Simulation summary

oxygen vacancy in amorphous In–Ga–O (In:Ga = 1:5) (model 2 (180 atoms/cell)) was studied in HISS + transition-state theory with r2SCAN prefactors (remark: a learned potential made the glass; not checked against measurements), where its activation energy of the defect's diffusivity (charge +2, 100 to 400 °C) equals 1.56 eV and its log10 of the diffusivity's Arrhenius prefactor in cm²/s (charge +2, 100 to 400 °C) equals -2.1.